Formula; Space group; System; Theory; Result
(101) L10 NiFe surface; P4/mmm; t_film = 6.2 Å; PBE; surface formation energy 2.11 J m⁻²
(10-10) delta′-niobium nitride surface; -; t_film = 7.7 Å; PBE; "mean nearest-neighbor separation 2.156 Å; distance between the top and bottom atomic planes of the slab 6.450 Å; shortest interatomic distance d_min 2.127 Å"